Ti2TaSr3O9 (P-3m1), neutral antisite strontium on the titanium sublattice, 45-atom supercell, referenced to the pure elements by r2SCAN (remark: doubtful) => defect formation energy 3.76 eV
AlCu3S4 (I-42m), neutral copper vacancy (site 2 of 2), 40-atom supercell, referenced to the pure elements by r2SCAN+D3(BJ)-ATM => defect formation energy 1.90 eV
Pt2LaSrP2 (P-3m1), neutral platinum vacancy, 24-atom supercell, referenced to the pure elements by r2SCAN+SOC (remark: doubtful: it includes the strain energy of another functional's geometry) => defect formation energy 1.45 eV
Ag4YMg6 (P-6m2), neutral silver vacancy (9-fold site), 33-atom supercell, referenced to the pure elements by GAM (remark: doubtful: it includes the strain energy of another functional's geometry) => defect formation energy 0.07 eV
Mg3Zn3S4Te2 (P3m1), neutral Te vacancy (next to 4 Mg), 36-atom cell, from the pure elements by PET-OMAD-S (machine-learned potential) => defect formation energy 2.03 eV
Y6As3TeS2 (C2/m), neutral yttrium vacancy (next to 3 As, 1 S and 2 Te), 36-atom supercell, referenced to the pure elements by r2SCAN => defect formation energy 2.28 eV
La8Ge3Se5 (R-3m), neutral selenium vacancy (site 3 of 3), 32-atom supercell, referenced to the pure elements by PBEsol => defect formation energy 4.61 eV
TaTiCN (R3m), neutral carbon vacancy, 28-atom supercell, referenced to the pure elements by PBEsol => defect formation energy 1.22 eV
Sn2Ta (P3112), neutral tin vacancy, in the tantalum-rich limit, using a cell of 27 atoms by r2SCAN => defect formation energy 0.94 eV
Co2Al2Ge (P-3m1), neutral Co interstitial, 30-atom cell, from the pure elements by MACE-MPA-0 (machine-learned potential) => defect formation energy -0.78 eV
Hf6NbC7 (R-3m), neutral C vacancy (site 3 of 4), 42-atom cell, from the pure elements by r2SCAN => defect formation energy 1.44 eV
Al2CuSe4 (P-42m), neutral aluminum vacancy, 28-atom supercell, referenced to the pure elements by PET-OMat-S (machine-learned potential) => defect formation energy 3.01 eV
H6Cu3NiO6Cl2 (R-3m), neutral oxygen vacancy, 36-atom supercell, referenced to the pure elements by PBEsol (remark: doubtful) => defect formation energy 3.11 eV
La2Pd3InSi4 (P-4m2), neutral Pd-on-La antisite, 30-atom cell, from the pure elements by r2SCAN => defect formation energy 3.97 eV
Sn4Ga3MgSr2 (P-4m2), neutral antisite strontium on the tin sublattice (site 2 of 3), 30-atom supercell, referenced to the pure elements by PBEsol => defect formation energy 0.16 eV
MgIrPtZn (F-43m), neutral N interstitial, 32-atom cell, from the pure elements by r2SCAN => defect formation energy 3.11 eV
WTi2SiC4 (Pm), neutral Si interstitial, 32-atom cell, from the pure elements by r2SCAN => defect formation energy 1.53 eV
AuScBaS3 (P21/m), neutral sulfur vacancy (next to 1 Au and 2 Sc), 48-atom supercell, referenced to the pure elements by r2SCAN+SOC (remark: doubtful: it includes the strain energy of another functional's geometry) => defect formation energy 1.52 eV
TcCoCl6 (P-31m), neutral technetium self-interstitial, 24-atom supercell, referenced to the pure elements by rVV10 => defect formation energy 1.05 eV
AlGa6Sb7 (R3), neutral antimony vacancy (site 3 of 3), 28-atom supercell, referenced to the pure elements by LAK (remark: doubtful: it includes the strain energy of another functional's geometry) => defect formation energy 3.12 eV
CsCO3 (R-3c), neutral oxygen vacancy, 40-atom supercell, referenced to the pure elements by MACE-MPA-0 (machine-learned potential) => defect formation energy -0.05 eV
Pd14VMg (P4/mmm), neutral palladium vacancy (site 2 of 5), 32-atom supercell, referenced to the pure elements by PBEsol => defect formation energy 1.29 eV
BeSr3N2O (P4/mmm), neutral beryllium vacancy, 28-atom supercell, referenced to the pure elements by r2SCAN => defect formation energy 5.03 eV
Al8P5Sb3 (Amm2), neutral antimony vacancy (site 1 of 2), 32-atom supercell, referenced to the pure elements by r2SCAN => defect formation energy 3.23 eV